When an oxygen–silicon divacancy in hafnium(IV) silicate (No. 141) (minimum-energy configuration at every charge state) is calculated with DD-r2SCAN (remark: the supercell may bias an open shell's anisotropy; not checked against measurements), the dΔE_f/dε for (001) in-plane biaxial strain (positive in tension), q = -3, εF = 0 at the VBM is -89 meV/%, the lowest slope of formation energy vs. tensile strain among defect orientations, uniaxial stress along [100], charge -3, Fermi level at the valence band maximum is -43 meV/% and the max ∂E_form/∂ε for [100] uniaxial stress, tension positive, maximum taken over orientations, charge state q = -3, εF = VBM is -41 meV/%.

When Rh(111) surface under thermal ALD of Rh with [RhCl(PF3)2]2 and Si2H6 supplied in turn (doses: 10 Pa for 2 s then 100 Pa for 10 s, with 5 s purges) is calculated with a mean-field microkinetic model on r2SCAN+rVV10//rev-vdW-DF2 (worse than guessing on published processes) (remark: this model missed its lab check; some by-products' volatility is assumed; the slab's lower magnetic state isn't used; self-limited growth, with solid RhSi favoured), the net Rh growth per cycle at 100 °C is 24 atoms/nm².

We ran LAK on r2SCAN geometries on a Ga atom (bonded to 6 O; to 5 O without the defect; 3.51 Å from the defect) at interstitial H (charge -1; as H on metal; nearest metals Ga at 1.6 Å, Zn at 1.7 Å, Ga at 3.1 Å, Ga at 3.1 Å and Ga at 3.1 Å) in low-density a-InGaZnO4 (ρ = 5.53 g/cm³) (remark: such values missed their lab check; a learned potential made the glass; usually not the lowest form at this charge; the sign means little, as η is near 1) and found that its C_Q(⁷¹Ga) is -18.3 MHz.

When F_O in amorphous In-Ga-Zn-O (In:Ga:Zn = 1:3:6) (O site originally coordinated by Ga (1.83 Å) and three Zn (1.94, 1.94, 2.40 Å), EF at the CBM, referenced to ½F2 and ½O2) is calculated with r2SCAN (remark: a learned potential made the glass; not checked against measurements; one site in one model), the formation energy of the defect in the +1 charge state is -0.76 eV.

We ran binary-encounter-Bethe (BEB) theory on Hartree-Fock orbitals with an ωB97M-V threshold on gaseous BMe(AsH3) (name: (arsine)(methyl)boron) (remark: not checked against measurements; a ground state's spin is unsure) and found that its total electron-impact ionization cross section at 50 eV is 10.7 Å², its total electron-impact ionization cross section at 70 eV is 10.8 Å², its total electron-impact ionization cross section at 100 eV is 10.1 Å², its total electron-impact ionization cross section at 200 eV is 7.49 Å², its total electron-impact ionization cross section at 500 eV is 4.19 Å² and its total electron-impact ionization cross section at 1000 eV is 2.49 Å².

When an inhibitor layer of 1,2,4-triazole (bound by triazole → C2H3N3*) on Mo (110), bare (simulation cell cross-section 1.54 nm²) is calculated with r2SCAN+rVV10 (remark: this method missed its lab check on layers' densities and losses), the reaction energy per newly adsorbed molecule as the surface density rises from 0 to 0.7 molecules/nm² is -4.88 eV, the reaction energy per newly adsorbed molecule as the surface density rises from 0.7 to 1.3 molecules/nm² is -4.96 eV, the reaction energy per newly adsorbed molecule as the surface density rises from 1.3 to 2 molecules/nm² is -5.46 eV, the reaction energy per newly adsorbed molecule as the surface density rises from 2 to 2.6 molecules/nm² is -4.76 eV and the reaction energy per newly adsorbed molecule as the surface density rises from 2.6 to 3.3 molecules/nm² is -2.30 eV.

When the reaction O-SiHCl2* + H → O-SiHCl* + HCl (ligand's removal by a hydrogen atom; following O-H* + SiHCl3 → O-SiHCl2* + HCl; the grafted Si is bonded to one O of the surface) on (101) surface of α-cristobalite SiO2 with 4.9 Q³ silanols per nm² (slab area 1.63 nm² per cell) is calculated with rev-vdW-DF2//r2SCAN+rVV10 (remark: not checked against measurements), the reaction barrier with respect to the adsorbed initial state is 0.45 eV, the transition-state energy relative to the separated reactants is 0.38 eV, the reverse barrier from the adsorbed products is 0.58 eV and the overall activation energy (maximum energy increase from any state to any later state, including desorption) is 0.45 eV.

We ran r2SCAN on the intrinsic I1 fault on the (0001) plane in cadmium(II) sulfide (No. 186) (ε⊥ = −3% (tension positive), energies as enthalpies at the resulting constant normal stress) and found that its excess volume per unit fault area, ΔV/A is 0.006 angstrom and its fault-induced potential step ΔV (electron potential energy), crossing towards the cation face is -0.056 eV.